Compound; Symmetry; Functional; Calculated direct band gap [eV]; Calculated E_g^SOC [eV]
MgPTe3; R-3; r²SCAN+rVV10; 1.38; 1.32